A 2D sheet of niobium disulfide (NbS2) (in-plane strain: -3%, biaxial) was studied in r2SCAN, where its DOS within ~0.2 eV of EF equals 0.568 states/eV per atom. Within PBEsol, HgAlO2 (R-3m, rhombohedral) is found to have a DOS within ~0.2 eV of EF of 0.377 states/eV per atom and a Fermi velocity averaged over the Fermi surface of 3.628 10⁵ m/s.